When Cs2SrZn2Se2S2 (space group C2/m) is calculated with GGA-PBEsol, the polycrystalline P-wave velocity is 3.284 km/s, the transverse sound velocity vt of the polycrystalline aggregate is 1.882 km/s and the Debye temperature derived from elastic moduli is 203.6 K.
We ran GGA-PBEsol on V3MoCu4Al4 (space group I4mm) and found that its polycrystalline P-wave velocity is 6.381 km/s, its transverse sound velocity vt of the polycrystalline aggregate is 3.488 km/s and its Debye temperature derived from elastic moduli is 488.8 K.
When LuCo4Au (space group F-43m) is calculated with MACE-MPA-0 (machine-learned potential), the polycrystalline P-wave velocity is 4.219 km/s, the transverse sound velocity vt of the polycrystalline aggregate is 2.183 km/s and the Debye temperature derived from elastic moduli is 302.4 K.
When K2HfWO6 (space group Fm-3m) is calculated with PET-MAD-S 1.6 (machine-learned potential), the polycrystalline P-wave velocity is 6.760 km/s, the transverse sound velocity vt of the polycrystalline aggregate is 3.951 km/s and the Debye temperature derived from elastic moduli is 555.6 K.
We ran MACE-MPA-0+D3(BJ) (machine-learned potential) on ordered Mg0.25Zn0.75Se (space group P-43m) and found that its polycrystalline P-wave velocity is 4.401 km/s, its transverse sound velocity vt of the polycrystalline aggregate is 2.219 km/s and its Debye temperature derived from elastic moduli is 258.2 K.
When BeZn3S4 (space group P-43m) is calculated with PET-OMat-S (machine-learned potential), the polycrystalline P-wave velocity is 5.841 km/s, the transverse sound velocity vt of the polycrystalline aggregate is 3.258 km/s and the Debye temperature derived from elastic moduli is 407.3 K.
When Cu4ZnSn (space group F-43m) is calculated with PET-MAD-S 1.6 (machine-learned potential), the polycrystalline P-wave velocity is 4.417 km/s, the transverse sound velocity vt of the polycrystalline aggregate is 2.187 km/s and the Debye temperature derived from elastic moduli is 305.4 K.
When Ta3NbW2Zn2 (space group I4mm) is calculated with HSE, the polycrystalline P-wave velocity is 4.852 km/s, the transverse sound velocity vt of the polycrystalline aggregate is 2.662 km/s and the Debye temperature derived from elastic moduli is 347.3 K.
When Ba2Cu3P (space group Pmm2) is calculated with GGA-PBEsol, the polycrystalline P-wave velocity is 3.819 km/s, the transverse sound velocity vt of the polycrystalline aggregate is 2.058 km/s and the Debye temperature derived from elastic moduli is 240.8 K.
When SrCa3Ag (space group Pm-3m) is calculated with BEEF-vdW, the polycrystalline P-wave velocity is 3.638 km/s, the transverse sound velocity vt of the polycrystalline aggregate is 2.046 km/s and the Debye temperature derived from elastic moduli is 194.0 K.
When Si10GeC (space group Cm) is calculated with PET-OMat-S (machine-learned potential), the polycrystalline P-wave velocity is 7.939 km/s, the transverse sound velocity vt of the polycrystalline aggregate is 4.713 km/s and the Debye temperature derived from elastic moduli is 585.3 K.
We ran GGA-PBEsol on YLu3Zr2P6 (space group Amm2) (remark: doubtful: it relaxed to a cell whose proportions differ from the given one's by over 8%) and found that its polycrystalline P-wave velocity is 5.541 km/s, its transverse sound velocity vt of the polycrystalline aggregate is 3.316 km/s and its Debye temperature derived from elastic moduli is 405.5 K.
We ran SevenNet-l3i5 (machine-learned potential) on Hf4CF3 (space group Pm-3m) and found that its polycrystalline P-wave velocity is 4.104 km/s, its transverse sound velocity vt of the polycrystalline aggregate is 1.546 km/s and its Debye temperature derived from elastic moduli is 222.2 K.
When Cs4ZnAsP (space group R3m) is calculated with LDA, the polycrystalline P-wave velocity is 2.510 km/s, the transverse sound velocity vt of the polycrystalline aggregate is 1.270 km/s and the Debye temperature derived from elastic moduli is 123.7 K.
When In2MnMgF6 (space group Fm-3m) is calculated with MACE-MPA-0 (machine-learned potential), the polycrystalline P-wave velocity is 4.672 km/s, the transverse sound velocity vt of the polycrystalline aggregate is 2.442 km/s and the Debye temperature derived from elastic moduli is 328.0 K.
We ran SevenNet-0 (machine-learned potential) on Sr4As (space group Pm-3m) and found that its polycrystalline P-wave velocity is 3.455 km/s, its transverse sound velocity vt of the polycrystalline aggregate is 1.722 km/s and its Debye temperature derived from elastic moduli is 158.0 K.
When HfTaGa (space group Fmmm) is calculated with GGA-PBEsol, the polycrystalline P-wave velocity is 4.781 km/s, the transverse sound velocity vt of the polycrystalline aggregate is 2.829 km/s and the Debye temperature derived from elastic moduli is 358.4 K.
We ran LDA on K2NaIrH6 (space group Fm-3m) and found that its polycrystalline P-wave velocity is 4.077 km/s, its transverse sound velocity vt of the polycrystalline aggregate is 2.393 km/s and its Debye temperature derived from elastic moduli is 343.9 K.
We ran GGA-PBEsol on NaCd2GaSeS3 (space group Cm) and found that its polycrystalline P-wave velocity is 4.005 km/s, its transverse sound velocity vt of the polycrystalline aggregate is 1.861 km/s and its Debye temperature derived from elastic moduli is 214.6 K.
When FePt2Pd (space group P4/mmm) is calculated with GGA-PBEsol (remark: not the ground state), the polycrystalline P-wave velocity is 4.647 km/s, the transverse sound velocity vt of the polycrystalline aggregate is 2.352 km/s and the Debye temperature derived from elastic moduli is 324.9 K.
We ran PET-OMat-S (machine-learned potential) on MgScIrSi (space group F-43m) and found that its polycrystalline P-wave velocity is 4.999 km/s, its transverse sound velocity vt of the polycrystalline aggregate is 2.382 km/s and its Debye temperature derived from elastic moduli is 319.0 K.
We ran r²SCAN on Ga3BN4 (space group P-43m) and found that its polycrystalline P-wave velocity is 8.553 km/s, its transverse sound velocity vt of the polycrystalline aggregate is 5.019 km/s and its Debye temperature derived from elastic moduli is 773.3 K.
We ran PET-OMat-S (machine-learned potential) on V6InSb (space group Pm-3) and found that its polycrystalline P-wave velocity is 4.974 km/s, its transverse sound velocity vt of the polycrystalline aggregate is 1.923 km/s and its Debye temperature derived from elastic moduli is 261.9 K.
We ran MACE-MPA-0 (machine-learned potential) on ScHfRuCo (space group F-43m) and found that its polycrystalline P-wave velocity is 5.096 km/s, its transverse sound velocity vt of the polycrystalline aggregate is 2.775 km/s and its Debye temperature derived from elastic moduli is 364.9 K.
We ran GGA-PBEsol on Ba2Sr4ZrO8 (space group I4/mmm) and found that its polycrystalline P-wave velocity is 5.491 km/s, its transverse sound velocity vt of the polycrystalline aggregate is 3.123 km/s and its Debye temperature derived from elastic moduli is 392.7 K.
We ran PET-OMAD-S (machine-learned potential) on NbW (space group Fd-3m) and found that its polycrystalline P-wave velocity is 4.695 km/s, its transverse sound velocity vt of the polycrystalline aggregate is 2.193 km/s and its Debye temperature derived from elastic moduli is 288.8 K.
We ran GGA-PBEsol on Mo3AsP2 (space group R32) and found that its polycrystalline P-wave velocity is 7.083 km/s, its transverse sound velocity vt of the polycrystalline aggregate is 4.064 km/s and its Debye temperature derived from elastic moduli is 548.4 K.
We ran GGA-PBEsol on Hg2Zn2SeS3 (space group C2) and found that its polycrystalline P-wave velocity is 3.877 km/s, its transverse sound velocity vt of the polycrystalline aggregate is 1.893 km/s and its Debye temperature derived from elastic moduli is 223.4 K.
When ScAlF6 (space group Fm-3m) is calculated with PET-MAD-S 1.6 (machine-learned potential), the polycrystalline P-wave velocity is 8.121 km/s, the transverse sound velocity vt of the polycrystalline aggregate is 4.457 km/s and the Debye temperature derived from elastic moduli is 614.7 K.
When Al3BP2As2 (space group Pmm2) is calculated with r²SCAN, the polycrystalline P-wave velocity is 7.187 km/s, the transverse sound velocity vt of the polycrystalline aggregate is 4.164 km/s and the Debye temperature derived from elastic moduli is 513.0 K.
When GaAl3P3Sb (space group Amm2) is calculated with HISS, the polycrystalline P-wave velocity is 6.605 km/s, the transverse sound velocity vt of the polycrystalline aggregate is 3.813 km/s and the Debye temperature derived from elastic moduli is 448.1 K.
We ran GGA-PBEsol on Re2FeSn3 (space group Cmmm) and found that its polycrystalline P-wave velocity is 4.709 km/s, its transverse sound velocity vt of the polycrystalline aggregate is 2.493 km/s and its Debye temperature derived from elastic moduli is 309.5 K.